Computed values

Q: What does r2SCAN-D4//ωB97X-D3(BJ) give for the gas-phase ligand exchange RuOF$_4$ + HN(CH$_3$)$_2$ → RuO(N(CH$_3$)$_2$)F$_3$ + HF (remark: the same calculation in ωB97M-V missed its lab check on transition metals' reaction enthalpies)?
A: The reaction enthalpy at 298 K is -104.4 kJ/mol.

Q: What does PW6B95-D3(BJ)//ωB97X-D3(BJ) give for the gas-phase oxidative addition WCp2 + N2H4 → W(NH2)2Cp2 (remark: the same calculation in ωB97M-V missed its lab check on transition metals' reaction enthalpies; strong spin-orbit coupling is left out)?
A: The reaction enthalpy at 298 K is -251.5 kJ/mol.

Task: estimate the ωB97M-V//ωB97X-D3(BJ) result for the gas-phase conversion of Sn(CH$_3$)$_4$ to Sn(CH$_3$O)(CH$_3$)$_3$ via protonolysis by CH$_3$OH with release of CH$_4$.
Answer: reaction enthalpy at 298 K -53.9 kJ/mol, Gibbs energy of reaction at 100 °C and 1 bar -51.9 kJ/mol, Gibbs energy of reaction at 200 °C and 1 bar -50.7 kJ/mol, Gibbs energy of reaction at 300 °C and 1 bar -49.3 kJ/mol and Gibbs energy of reaction at 400 °C and 1 bar -47.7 kJ/mol

Task: estimate the PW6B95-D3(BJ)//ωB97X-D3(BJ) result for the gas-phase insertion TaH3Cp2 + SiH2 → TaH2(SiH3)Cp2 (remark: the same calculation in ωB97M-V missed its lab check on transition metals' reaction enthalpies).
Answer: reaction enthalpy at 298 K -277.5 kJ/mol

Task: estimate the PBE0-D3(BJ)//ωB97X-D3(BJ) result for the gas-phase ligand exchange MoCp2Cl2 + AlH3 → MoHCpCl2 + AlH2Cp (remark: not checked against measurements).
Answer: reaction enthalpy at 298 K 27.6 kJ/mol

Task: estimate the ωB97M-V//ωB97X-D3(BJ) result for the gas-phase oxidative addition Rh(hfac)(CO) + HI → RhH(hfac)I(CO) (hfac: hexafluoroacetylacetonate) (remark: this method missed its lab check on transition metals' reaction enthalpies).
Answer: reaction enthalpy at 298 K -144.2 kJ/mol, Gibbs energy of reaction at 100 °C and 1 bar -88.2 kJ/mol, Gibbs energy of reaction at 200 °C and 1 bar -72.6 kJ/mol, Gibbs energy of reaction at 300 °C and 1 bar -57.1 kJ/mol and Gibbs energy of reaction at 400 °C and 1 bar -41.6 kJ/mol

Q: What does ωB97M-V//ωB97X-D3(BJ) give for the gas-phase ligand exchange Ti(N(CH3)2)4 + AlI3 → Ti(N(CH3)2)3I + Al(N(CH3)2)I2 (remark: not checked against measurements)?
A: The reaction enthalpy at 298 K is -63.2 kJ/mol, the Gibbs energy of reaction at 100 °C and 1 bar is -62.3 kJ/mol, the Gibbs energy of reaction at 200 °C and 1 bar is -62.6 kJ/mol, the Gibbs energy of reaction at 300 °C and 1 bar is -63.0 kJ/mol and the Gibbs energy of reaction at 400 °C and 1 bar is -63.5 kJ/mol.

Q: What does PW6B95-D3(BJ)//ωB97X-D3(BJ) give for the gas-phase protolysis WBr5 + CH3CH2OH → W(CH3CH2O)Br4 + HBr (remark: the same calculation in ωB97M-V missed its lab check on transition metals' reaction enthalpies; strong spin-orbit coupling is left out)?
A: The reaction enthalpy at 298 K is -43.8 kJ/mol.

Task: estimate the r2SCAN-D4//ωB97X-D3(BJ) result for the gas-phase oxidative addition TaHCp2 + CH3OH → TaH2(CH3O)Cp2 (remark: the same calculation in ωB97M-V missed its lab check on transition metals' reaction enthalpies; strong spin-orbit coupling is left out; the path may end in a higher isomer of the product).
Answer: reaction enthalpy at 298 K -145.4 kJ/mol

Q: What does CCSD(T)//ωB97X-D3(BJ) give for the exchange reaction In(CH$_3$)F$_2$(g) + Al(CH$_3$)$_3$(g) → In(CH$_3$)$_2$F(g) + Al(CH$_3$)$_2$F(g) (remark: not checked against measurements)?
A: The reaction enthalpy at 298 K is -125.8 kJ/mol.

Task: estimate the CCSD(T)//ωB97X-D3(BJ) result for the exchange reaction YCl$_3$(g) + SiH(CH$_3$)$_3$(g) → YHCl$_2$(g) + SiCl(CH$_3$)$_3$(g) (remark: not checked against measurements).
Answer: reaction enthalpy at 298 K 121.6 kJ/mol

Q: What does ωB97M-V//ωB97X-D3(BJ) give for the gas-phase protolysis Nb((CH3)3CN)(N(CH3)2)3 + HI → Nb((CH3)3CN)(N(CH3)2)2I + HN(CH3)2 (remark: this method missed its lab check on transition metals' reaction enthalpies)?
A: The reaction enthalpy at 298 K is -97.1 kJ/mol, the Gibbs energy of reaction at 100 °C and 1 bar is -108.9 kJ/mol, the Gibbs energy of reaction at 200 °C and 1 bar is -111.7 kJ/mol, the Gibbs energy of reaction at 300 °C and 1 bar is -114.2 kJ/mol and the Gibbs energy of reaction at 400 °C and 1 bar is -116.6 kJ/mol.

Q: What does ωB97M-V//ωB97X-D3(BJ) give for the gas-phase conversion of GeCl$_4$ to GeCl$_3$NHC(CH$_3$)$_3$ via protonolysis by (CH$_3$)$_3$CNH$_2$ with release of HCl?
A: The reaction enthalpy at 298 K is 28.0 kJ/mol, the Gibbs energy of reaction at 100 °C and 1 bar is 33.7 kJ/mol, the Gibbs energy of reaction at 200 °C and 1 bar is 35.8 kJ/mol, the Gibbs energy of reaction at 300 °C and 1 bar is 37.8 kJ/mol and the Gibbs energy of reaction at 400 °C and 1 bar is 39.8 kJ/mol.

Q: What does ωB97M-V//ωB97X-D3(BJ) give for the gas-phase conversion of ZrHCl$_3$ to ZrH$_2$Cl$_2$ via protonolysis by H$_2$ with release of HCl (remark: this method missed its lab check on transition metals' reaction enthalpies)?
A: The reaction enthalpy at 298 K is 195.9 kJ/mol, the Gibbs energy of reaction at 100 °C and 1 bar is 185.1 kJ/mol, the Gibbs energy of reaction at 200 °C and 1 bar is 182.0 kJ/mol, the Gibbs energy of reaction at 300 °C and 1 bar is 179.1 kJ/mol and the Gibbs energy of reaction at 400 °C and 1 bar is 176.1 kJ/mol.

Q: What does PW6B95-D3(BJ)//ωB97X-D3(BJ) give for the silylation channel of the gas-phase ReF$_6$ + Si$_2$H$_6$ reaction leading to Re(SiH$_3$)F$_5$ + SiH$_3$F (remark: not checked against measurements; strong spin-orbit coupling is left out)?
A: The reaction enthalpy at 298 K is -77.9 kJ/mol.

Task: estimate the PBE0-D3(BJ)//ωB97X-D3(BJ) result for the gas-phase oxidative addition Rh(CH2CHCH2)(CO)2 + HBr → RhH(CH2CHCH2)Br(CO)2 (remark: the same calculation in ωB97M-V missed its lab check on transition metals' reaction enthalpies; the path may end in a higher isomer of the product).
Answer: reaction enthalpy at 298 K -43.8 kJ/mol

Q: What does r2SCAN-D4//ωB97X-D3(BJ) give for the gas-phase conversion of HfH$_2$I$_2$ to HfH$_3$I via protonolysis by H$_2$ with release of HI (remark: the same calculation in ωB97M-V missed its lab check on transition metals' reaction enthalpies)?
A: The reaction enthalpy at 298 K is 197.5 kJ/mol.

Q: What does PW6B95-D3(BJ)//ωB97X-D3(BJ) give for the gas-phase ligand exchange Rh(CH2CHCH2)3 + Al(N(CH3)2)3 → Rh(CH2CHCH2)2(N(CH3)2) + Al(CH2CHCH2)(N(CH3)2)2 (remark: not checked against measurements)?
A: The reaction enthalpy at 298 K is 151.3 kJ/mol.

Task: estimate the r2SCAN-D4//ωB97X-D3(BJ) result for the gas-phase abstraction Si(CH3)3(N(CH3)2) + NH2 → Si(CH2)(CH3)2(N(CH3)2) + NH3.
Answer: reaction enthalpy at 298 K -26.8 kJ/mol

Q: What does r2SCAN-D4//ωB97X-D3(BJ) give for the gas-phase ligand transfer Hf(N(CH$_3$)$_2$)4 + SiH$_2$Cl$_2$ -> Hf(N(CH$_3$)$_2$)3Cl + SiH$_2$ClN(CH$_3$)$_2$ (remark: not checked against measurements)?
A: The reaction enthalpy at 298 K is -96.9 kJ/mol.

Task: estimate the CCSD(T)//ωB97X-D3(BJ) result for the gas-phase conversion of Ti(NH$_2$)F$_3$ to Ti(NH$_2$)$_2$F$_2$ via protonolysis by NH$_3$ with release of HF (remark: the same calculation in ωB97M-V missed its lab check on transition metals' reaction enthalpies).
Answer: reaction enthalpy at 298 K 89.3 kJ/mol

Task: estimate the r2SCAN-D4//ωB97X-D3(BJ) result for the gas-phase abstraction Ir(Me-amd)(CO)2 + O → Ir(CH3NC(CH3)NCH2)(CO)2 + OH (Me-amd: N,N'-dimethylacetamidinate) (remark: the same calculation in ωB97M-V missed its lab check on transition metals' reaction enthalpies).
Answer: reaction enthalpy at 298 K -88.1 kJ/mol

Q: What does CCSD(T)//ωB97X-D3(BJ) give for the gas-phase conversion of Ti(OH)$_2$Br$_2$ to Ti(OH)$_3$Br via protonolysis by H$_2$O with release of HBr (remark: the same calculation in ωB97M-V missed its lab check on transition metals' reaction enthalpies)?
A: The reaction enthalpy at 298 K is 22.8 kJ/mol.

Q: What does PBE0-D3(BJ)//ωB97X-D3(BJ) give for the gas-phase ligand exchange PtF6 + GeH4 → PtHF5 + GeH3F (remark: not checked against measurements; a species has a lower, rearranged form; strong spin-orbit coupling is left out)?
A: The reaction enthalpy at 298 K is -148.8 kJ/mol.

Q: What does PW6B95-D3(BJ)//ωB97X-D3(BJ) give for gas-phase ligand exchange between NbBr$_5$ and Al(N(CH$_3$)$_2$)3 to form Nb(N(CH$_3$)$_2$)Br$_4$ and Al(N(CH$_3$)$_2$)2Br (remark: not checked against measurements)?
A: The reaction enthalpy at 298 K is -83.2 kJ/mol.

Q: What does PBE0-D3(BJ)//ωB97X-D3(BJ) give for the exchange reaction Sn(CH$_3$)$_4$(g) + SiH$_2$Cl$_2$(g) → Sn(CH$_3$)$_3$Cl(g) + SiH$_2$ClCH$_3$(g) (remark: not checked against measurements)?
A: The reaction enthalpy at 298 K is -44.7 kJ/mol.

Task: estimate the r2SCAN-D4//ωB97X-D3(BJ) result for the gas-phase abstraction Ta(CH3)3Cl2 + H → Ta(CH2)(CH3)2Cl2 + H2 (remark: the same calculation in ωB97M-V missed its lab check on transition metals' reaction enthalpies).
Answer: reaction enthalpy at 298 K -41.5 kJ/mol

Q: What does r2SCAN-D4//ωB97X-D3(BJ) give for the gas-phase protolysis RuOF4 + (CH3)3CNH2 → RuO((CH3)3CNH)F3 + HF (remark: the same calculation in ωB97M-V missed its lab check on transition metals' reaction enthalpies)?
A: The reaction enthalpy at 298 K is -98.2 kJ/mol.

Q: What does r2SCAN-D4//ωB97X-D3(BJ) give for the exchange reaction InH$_2$Cl(g) + BH$_3$(g) → InH$_3$(g) + BH$_2$Cl(g) (remark: not checked against measurements)?
A: The reaction enthalpy at 298 K is 24.8 kJ/mol.

Q: What does PW6B95-D3(BJ)//ωB97X-D3(BJ) give for the gas-phase ligand exchange NbH3Cp2 + SiH2Cl2 → NbH2Cp2Cl + SiH3Cl (remark: not checked against measurements)?
A: The reaction enthalpy at 298 K is 10.9 kJ/mol.

Task: estimate the ωB97M-V//ωB97X-D3(BJ) result for the exchange reaction VOCl$_3$(g) + SiH(CH$_3$)$_3$(g) → VH(O)Cl$_2$(g) + SiCl(CH$_3$)$_3$(g) (remark: not checked against measurements).
Answer: reaction enthalpy at 298 K 3.3 kJ/mol, Gibbs energy of reaction at 100 °C and 1 bar -1.9 kJ/mol, Gibbs energy of reaction at 200 °C and 1 bar -3.4 kJ/mol, Gibbs energy of reaction at 300 °C and 1 bar -5.0 kJ/mol and Gibbs energy of reaction at 400 °C and 1 bar -6.6 kJ/mol

Task: estimate the CCSD(T)//ωB97X-D3(BJ) result for the gas-phase protolysis RhCl3 + CH3CH(CH3)OH → Rh(CH3CH(CH3)O)Cl2 + HCl (remark: the same calculation in ωB97M-V missed its lab check on transition metals' reaction enthalpies; a ground state's spin is unsure).
Answer: reaction enthalpy at 298 K -7.2 kJ/mol